Calculated properties

Crystal, Space group, Case, Theory, Density of states within about 0.4 eV of the Fermi level [states/eV per atom]
Y2Ga3Al3, Pmmm, "neutral Al-on-Y antisite, 32-atom cell", PBEsol, 0.382